Simulation summary

Calculations on CaAg4Al2 (I4/mmm) with r2SCAN meta-GGA yield a calculated energy gap of 0.0 eV.
With HSE06 hybrid DFT, we obtain for Rb2KAsF6 (Fm-3m) a calculated energy gap of 5.9 eV.
Calculations on La12Ni5In (Immm) (no spin) with r2SCAN meta-GGA yield a calculated energy gap of 0.0 eV.
Calculations on LiTm3In4 (Im-3m) with r2SCAN meta-GGA (remark: 4f levels left out) yield a calculated energy gap of 0.0 eV.